amorphous HfO2 surface with an OH density of 6.7 nm⁻², reaction Ru(tmm)(CO)3 → Ru(tmm)(CO)2* + CO (Ru(tmm)(CO)3 = tricarbonyl(trimethylenemethane)ruthenium) at a full inhibitor layer of acetic acid (bound by AcOH + OH* → C2H3O2* + H2O; 6.7 per nm²), less one molecule per cell,, surface cell area 1.19 nm², p = 10 Pa
functional: transition-state theory on HSE06-D3(BJ)//r²SCAN+rVV10
remark: not checked against measurements; a surface atom is drawn up, over an unknown barrier; from a constrained structure, not a true saddle; one patch of a glass that a learned potential made; with estimated vibrations
log10[k(250 °C)/s⁻¹] for the adsorbed precursor state reacting: -35.7

amorphous SiO2 surface with an OH density of 4.1 nm⁻², reaction [C2H3O2]* + Ta(NMe2)5 → NMe2* + [C2H3O2]Ta(NMe2)4 (Ta(NMe2)5 = pentakis(dimethylamido)tantalum) at a full inhibitor layer of acetic acid (bound by AcOH + OH* → C2H3O2* + H2O; 3.4 per nm²), less one molecule per cell,, surface cell area 1.45 nm², p = 10 Pa
functional: transition-state theory on HSE06-D3(BJ)//r²SCAN+rVV10
remark: not checked against measurements; an unconfirmed saddle; one patch of a glass that a learned potential made; the slab has a lower form; with estimated vibrations
log10[k(250 °C)/s⁻¹] for the adsorbed precursor state reacting: -2.8

amorphous Si3N4 with 4.3 NH2 and 4.3 NH per nm², carrying the product of Mo(cht)(CO)3 → Mo(cht)(CO)2* + CO, reaction Mo(cht)(CO)2* + H2 → Mo(cht)(CO)(H2)* + CO, 1.16 nm² cell, gas at 10 Pa
functional: transition-state theory on ωB97M-V//r²SCAN+rVV10
remark: not checked against measurements; its edge-sharing tetrahedra may be unusually reactive; one patch of a glass that a learned potential made; the slab has a lower form; with estimated vibrations
log10[k(250 °C)/s⁻¹] for the adsorbed precursor state reacting: -6.3

clean Ru(0001), reaction Hf(NMe2)4 → Hf(NMe2)4* (between the inhibitors; Hf(NMe2)4 = tetrakis(dimethylamido)hafnium) at a full inhibitor layer of 1,2,4-triazole (bound by triazole → C2H3N3*; 3.8 per nm²), less one molecule per cell,, surface cell area 1.57 nm², p = 10 Pa
functional: transition-state theory on rev-vdW-DF2//r²SCAN+rVV10
remark: not checked against measurements; from a constrained structure, not a true saddle; the inhibitors move aside, over an unknown barrier; the top may be a constrained point on the way into the layer; with estimated vibrations
log10[k(250 °C)/s⁻¹] for the adsorbed precursor state reacting: 9.0

amorphous WO3 with 4.1 OH/nm² (model of the native oxide on W), reaction O-H* + Hf(NMe2)4 → O-Hf(NMe2)3* + HNMe2 (Hf(NMe2)4 = tetrakis(dimethylamido)hafnium) at a full inhibitor layer of bis(dimethylamino)dimethylsilane (bound by SiMe2(NMe2)2 + 2 H* → SiC4H13N* + C2H7N; 2.0 per nm²), less one molecule per cell,, surface cell area 1.46 nm², p = 10 Pa
functional: transition-state theory on optB88-vdW//r²SCAN+rVV10
remark: not checked against measurements; from a constrained structure, not a true saddle; one patch of a glass that a learned potential made; the true top may be higher; with estimated vibrations
log10[k(250 °C)/s⁻¹] for the adsorbed precursor state reacting: 0.1

hydroxylated monoclinic ZrO2(-111), with 4.5 bridging OH per nm², reaction [C6H5N]H* + HfCl4 → [C6H5N]HfCl3* + HCl at a full inhibitor layer of aniline (bound by aniline + OH* → C6H6N* + H2O; 2.3 per nm²), 1.33 nm² cell, gas at 10 Pa
functional: transition-state theory on ωB97M-V//r²SCAN+rVV10
remark: not checked against measurements; a higher saddle may lie on the way; from a constrained structure, not a true saddle; the true top may be higher; with estimated vibrations
log10[k(250 °C)/s⁻¹] for the adsorbed precursor state reacting: -1.1

clean Pt(111), reaction HfCl4 → HfCl3* + Cl* at a full inhibitor layer of acetylacetone (enol) (bound by Hacac → C5H7O2* + ½ H2; 2.4 per nm²), surface cell area 1.67 nm², p = 10 Pa
functional: transition-state theory on optB88-vdW//r²SCAN+rVV10
remark: not checked against measurements; with estimated vibrations
log10[k(250 °C)/s⁻¹] for the adsorbed precursor state reacting: 5.7

amorphous TiO2 surface with an OH density of 4.1 nm⁻², reaction O-H* + Ru(EtCp)2 → O-Ru(EtCp)* + EtCpH (Ru(EtCp)2 = bis(ethylcyclopentadienyl)ruthenium) at a full inhibitor layer of butanethiol (bound by BuSH + OH* → C4H9S* + H2O; 2.7 per nm²), surface cell area 1.46 nm², p = 10 Pa
functional: transition-state theory on HSE06-D3(BJ)//r²SCAN+rVV10
remark: not checked against measurements; an unconfirmed saddle; one patch of a glass that a learned potential made; with estimated vibrations
log10[k(250 °C)/s⁻¹] for the adsorbed precursor state reacting: -12.9

amorphous InGaZnO4 surface with an OH density of 6.9 nm⁻², reaction HfCl4 → HfCl3* + Cl* at a full inhibitor layer of aniline (bound by aniline + OH* → C6H6N* + H2O; 4.3 per nm²), surface cell area 1.16 nm², p = 10 Pa
functional: transition-state theory on rev-vdW-DF2//r²SCAN+rVV10
remark: not checked against measurements; an unconfirmed saddle; one patch of a glass that a learned potential made; the slab has a lower form; with estimated vibrations
log10[k(250 °C)/s⁻¹] for the adsorbed precursor state reacting: -4.8

clean Cu(111), reaction HfCpCl3 → HfCl3* + C5H5* (HfCpCl3 = trichloro(cyclopentadienyl)hafnium), surface cell area 0.88 nm², p = 10 Pa
functional: transition-state theory on optB88-vdW//r²SCAN+rVV10
remark: r2SCAN+rVV10 missed its lab check on sticking probabilities; with estimated vibrations
log10[k(250 °C)/s⁻¹] for the adsorbed precursor state reacting: 3.9

bare TiN(100) slab, reaction [C5H7O2]* + RuCp2 → C5H5* + [C5H7O2]Ru(C5H5)* (RuCp2 = bis(cyclopentadienyl)ruthenium) at a full inhibitor layer of acetylacetone (enol) (bound by Hacac → C5H7O2* + ½ H2; 3.4 per nm²), surface cell area 1.78 nm², p = 10 Pa
functional: transition-state theory on optB88-vdW//r²SCAN+rVV10
remark: not checked against measurements; from a constrained structure, not a true saddle; with estimated vibrations
log10[k(250 °C)/s⁻¹] for the adsorbed precursor state reacting: -45.3

Ge(100)-(2×1):H with one H per dimer atom, reaction Ge-H* + SiH2Cl2 → Ge-SiH2Cl* + HCl, surface cell area 1.28 nm², p = 10 Pa
functional: transition-state theory on rev-vdW-DF2//r²SCAN+rVV10
remark: this method missed its lab check on sticking probabilities; with estimated vibrations
log10[k(250 °C)/s⁻¹] for the adsorbed precursor state reacting: -1.8

amorphous Al2O3 with 7.2 OH per nm², reaction O-H* + Mo(PhEt)2 → O-Mo(PhEt)(PhEt·H)* (Mo(PhEt)2 = bis(ethylbenzene)molybdenum) at a full inhibitor layer of acetylacetone (enol) (bound by Hacac + OH* → C5H7O2* + H2O; 3.6 per nm²), 1.11 nm² cell, gas at 10 Pa
functional: transition-state theory on rev-vdW-DF2//r²SCAN+rVV10
remark: not checked against measurements; a higher saddle may lie on the way; crowded by its periodic images; one patch of a glass that a learned potential made; the slab has a lower form; with estimated vibrations
log10[k(250 °C)/s⁻¹] for the adsorbed precursor state reacting: -33.7

wurtzite CoO(0001) with 5.7 bridging OH per nm² (a model of cobalt's native oxide), reaction [C5H7O2]* + Ru(tmm)(CO)3 → [C5H7O2]Ru(tmm)(CO)2* + CO (Ru(tmm)(CO)3 = tricarbonyl(trimethylenemethane)ruthenium) at a full inhibitor layer of acetylacetone (enol) (bound by Hacac + OH* → C5H7O2* + H2O; 2.8 per nm²), less one molecule per cell,, 1.40 nm² cell, gas at 10 Pa
functional: transition-state theory on optB88-vdW//r²SCAN+rVV10
remark: not checked against measurements; a higher saddle may lie on the way; this method nearly closes the oxide's gap; with estimated vibrations
log10[k(250 °C)/s⁻¹] for the adsorbed precursor state reacting: -11.7

Si(100)-(2×1), with one H on each dimer atom, reaction Si-H* + MoCl5 → Si-MoCl4* + HCl at a full inhibitor layer of butylphosphonic acid (bound by BuPO3H2 + H* → PC4H10O3* + H2; 5.1 per nm²), less one molecule per cell,, 1.18 nm² cell, gas at 10 Pa
functional: transition-state theory on HSE06-D3(BJ)//r²SCAN+rVV10
remark: not checked against measurements; a higher saddle may lie on the way; an unconfirmed saddle; its electronic state is in doubt; with estimated vibrations
log10[k(400 °C)/s⁻¹] for the adsorbed precursor state reacting: -6.2

bare W(110), reaction Mo(C6H6)2 → C12H11Mo* + H* (by C-H scission) at a full inhibitor layer of acetylacetone (enol) (bound by Hacac → C5H7O2* + ½ H2; 2.7 per nm²), 1.48 nm² cell, gas at 10 Pa
functional: transition-state theory on optB88-vdW//r²SCAN+rVV10
remark: not checked against measurements; from a constrained structure, not a true saddle; the top may be a constrained point on the way into the layer; with estimated vibrations
log10[k(250 °C)/s⁻¹] for the adsorbed precursor state reacting: -19.7